Within r²SCAN, RbAmO2(CO3) (space group P63/mmc) is found to have an electron effective mass in the ab plane of 12 mₑ.
LiSrN (space group P42/mmc) was studied in r²SCAN, where its electron effective mass in the ab plane equals 0.33 mₑ and its me* along c equals 0.22 mₑ.
Within r²SCAN, Sr(IO3)2·H2O (space group C2/c, No. 15) is found to have a me* along c of 0.48 mₑ, an effective mass of electrons normal to the (100) plane of 1.4 mₑ and an electron effective mass along b of 3.2 mₑ.
VNb3Mn2O12 (space group Pc, No. 7) was studied in r²SCAN+U, where its electron effective mass along b equals 4.9 mₑ and its me* along c equals 9.8 mₑ.
HgAg2ICl3 (space group Cm, No. 8) was studied in r²SCAN+rVV10, where its effective mass mn* for electrons 14° away from [10−1] equals 0.30 mₑ, its effective mass mn* for electrons 25° away from [101] equals 0.46 mₑ and its electron effective mass along b equals 0.56 mₑ.
Mn2CaRb3Cl9 (space group P-3m1, No. 164) was studied in r²SCAN+U+rVV10, where its electron effective mass in the ab plane equals 4.3 mₑ and its me* along c equals 26 mₑ.
ZrZnCs2S4 (space group Fddd, No. 70) was studied in r²SCAN+rVV10, where its me* along a equals 0.99 mₑ, its me* along c equals 2.1 mₑ and its electron effective mass along b equals 4.8 mₑ.
Within r²SCAN+U, CoMn2V3P6O24 (space group P1, No. 1) is found to have a me* (17° from [001]) of 4.5 mₑ and an effective mass mn* for electrons 17° away from [1−10] of 6.0 mₑ.